PBEsol predicts that Pd6Ge2Si (P-62m) has a density of states within about 0.2 eV of the Fermi energy of 0.250 states/eV per atom, a G_Hill of 55.36 GPa, a Hill-averaged Young's modulus of 151.3 GPa, a single-crystal elastic constant C11 of 260.5 GPa, a single-crystal elastic constant C12 of 161.4 GPa and a single-crystal elastic constant C13 of 167.9 GPa.

r²SCAN gives Pt2Ni3Al5 (C2/m) (-1.5% biaxial strain in the (001) plane) a volume of 12.7 Å³/atom.

evGW0@PBEsol gives Ca2HfTiO6 (I4/m) (at 6 GPa) a calculated minimum direct band gap of 5.429 eV.

HSE06+D3 predicts that C16H2Br2F10N4 (P-1) has a maximum first-shell bond length around carbon of 1.550 Å.

HSE06 gives Mo2Cr3C2 (C2/m) (+2.4% uniaxial strain along [100]) a calculated VBM–CBM gap of 0.00 eV.

MACE-MPA-0 (machine-learned potential) gives Sr2TiBiO6 (R-3) a formation energy per atom of -2.58 eV atom⁻¹.

r²SCAN gives GdCdAsO (P4/nmm) a highest spin magnetic moment among all atomic sites of 6.753 μ_B.

r²SCAN predicts that Ti2CoNiSi2 (R3m) (+3% biaxial strain in the (0001) plane, other dimensions held) has an E_strained − E_unstrained of 26.61 meV atom⁻¹ and an average in-plane stress (σ_xx + σ_yy)/2 (tensile > 0) of 9.178 GPa.

rev-vdW-DF2 gives ZrMo3S2Te6 (P3m1) a calculated VBM–CBM gap of 0.00 eV.

mBEEF predicts that B4NP2As (Pmm2) has a volume of 10.5 Å³/atom.

SevenNet-l3i5 (machine-learned potential) predicts that Hf3Pd4Si4 (Immm) has a formation energy per atom of -0.83 eV atom⁻¹.

r²SCAN predicts that Ta2WSiC4 (P3m1) has a calculated density of 10.02 g cm⁻³, a mean nearest-neighbour distance of 1.979 Å, a cell length a of 3.254 Å, a c lattice constant of 11.24 Å and an average W-site bond length (4 nearest neighbors) of 2.064 Å.

PBEsol predicts that ErCoAlGa (Cmc21) has a formation energy per atom of -0.53 eV atom⁻¹.

HSE06 predicts that MoCoPt6 (P4/mmm) (remark: not the ground state) has a density of states within about 0.4 eV of the Fermi energy of 0.566 states/eV per atom and a highest spin magnetic moment among all atomic sites of 2.222 μ_B.

r2SCAN+rVV10 gives U2N3I3 (Pm) a highest spin magnetic moment among all atomic sites of 0.214 μ_B.

PBEsol predicts that CrRhAu (P4/nmm) (remark: not the ground state; doubtful) has a calculated density of 13.92 g cm⁻³, a mean nearest-neighbour distance of 2.560 Å, a cell length a of 2.693 Å, a c lattice constant of 11.57 Å and an average Cr-site bond length (12 nearest neighbors) of 2.643 Å.

PBEsol predicts that ordered Al0.25Ga0.75N (Amm2) has an average electron effective mass of 0.22 m_0.

HSE06 gives calcium pentafluoroaluminate (Immm) (on the lattice of CaCoF5) a calculated VBM–CBM gap of 8.92 eV.

MACE-MPA-0 (machine-learned potential) gives CaB2Se4 (Cccm) (on the lattice of CaB2S4) a B_0 of 84 GPa.

r2SCAN+rVV10 predicts that SiSb2Te4 (R-3m) (R-3m order with 20% unlike pairs) has a calculated density of 6.245 g cm⁻³, a mean nearest-neighbour distance of 2.968 Å, a cell length a of 4.223 Å and a c lattice constant of 80.80 Å.

MACE-MPA-0 (machine-learned potential) gives SrIn5O8 (F-43m) a wavenumber of the lowest-lying optical phonon at the Brillouin zone centre (negative if imaginary) of 88.23 1/cm.

r²SCAN predicts that Re5Fe (Cmmm) has a spin polarization P close to the Fermi level of -7.76 %, a G_Hill of 154.8 GPa, a Hill-averaged Young's modulus of 402.1 GPa, a polycrystalline Poisson's ratio ν (Hill average) of 0.299, a polycrystalline P-wave velocity of 5.301 km s⁻¹ and a polycrystalline shear wave velocity of 2.839 km s⁻¹.

HSE06+D3 gives AsS2 (C2/m) (+1% uniaxial strain along [010]) an average electron effective mass of 0.55 m_0.

r²SCAN gives MgPb3Sn2Te6 (P3m1) a hole effective mass (harmonic mean over directions) of 0.109 m_0, a G_Hill of 25.16 GPa, a Hill-averaged Young's modulus of 63.41 GPa, a single-crystal elastic constant C11 of 73.87 GPa and a single-crystal elastic constant C12 of 25.40 GPa.